Computed values

TiNb<sub>5</sub>Ni<sub>9</sub> [No. 8] by DFT-HSE06 => calculated band gap 0.0 eV
HfPd<sub>2</sub>Au<sub>6</sub> (001) surface [No. 12], 12.3 Å film by DFT-HSE06 => calculated band gap 0.0 eV